Within r²SCAN, Sc6CuIn5 in No. 65 is found to have a formation energy per atom of -0.5 eV per atom.